First-principles data

At the LAK on r²SCAN geometries level, an O atom (bonded to 2 In, 1 Ga and 1 Zn; 2.75 Å from the defect) at interstitial H (charge -1; as H on metal; nearest metals Ga at 1.6 Å, In at 2.2 Å, Ga at 3.0 Å, Zn at 3.0 Å and Ga at 3.3 Å) in amorphous In-Ga-Zn oxide (In:Ga:Zn = 2:3:1) (remark: such values missed their lab check; a learned potential made the glass; usually not the lowest form at this charge; includes a lasting rearrangement of the glass; the sign means little, as η is near 1) shows a ¹⁷O quadrupolar coupling constant C_Q of -2.28 MHz.